Simulation summary

Formula & Symmetry & Functional & Formation energy per atom [eV/atom] \\
\hline
monoclinic LiZn$_2$Ta$_2$F$_{15}$ & P2/c & r²SCAN & -3.2 \\
rhombohedral InSn$_4$Te$_2$ & R$\bar{3}$m & r²SCAN & -0.2 \\
tetragonal LuCo$_4$Si$_2$ & P4$_2$/mnm & r²SCAN & -0.4 \\
tetragonal RbNa$_2$Th$_6$Mg$_8$P$_8$N$_6$H & I4/mmm & r²SCAN & -1.3 \\
Na7CaSi8O7N9 & P1 & r2SCAN+rVV10 & -1.9 \\
tetragonal LaTaO$_4$ & I4$_1$/a & r²SCAN & -3.5 \\
orthorhombic Cs$_3$NaCu$_2$Te$_2$S & Cmcm & r2SCANh & -0.9 \\
Na2La2AlNb2O10 & I4/mmm & r²SCAN & -3.1 \\
monoclinic HgCdBe$_3$Se$_5$ & P2$_1$ & r2SCAN+rVV10 & -0.7 \\
hexagonal MgZr$_{12}$Al$_3$ & P$\bar{6}$m2 & r²SCAN & -0.2 \\
rhombohedral NaAg$_3$Ge$_4$Si$_3$S$_{12}$ & R3c & r2SCAN+rVV10 & -0.5 \\
monoclinic Ti$_3$BO & P2$_1$/c & r²SCAN & -1.6 \\
triclinic Zr$_7$Sn$_{15}$TaTcO$_{48}$ & P1 & r²SCAN & -2.3 \\
tetragonal MgPt$_5$Si & P4/mmm & r²SCAN & -0.6 \\
PbBi2S4 & R-3m & r2SCAN+rVV10 & -0.5 \\
trigonal Mg$_3$Be$_8$Al$_6$Si$_2$N$_{16}$ & P$\bar{3}$m1 & r²SCAN & -1.3 \\